Simulation summary

We ran HSE06 on rhombohedral SrMg2TeO6 in R-3, No. 148 and found that its calculated smallest direct gap is 5.327 eV. When YScAlN3 in P3m1 (+2.4% uniaxial strain along [1-100], other dimensions held) is calculated with HSE06, the calculated smallest direct gap is 2.682 eV.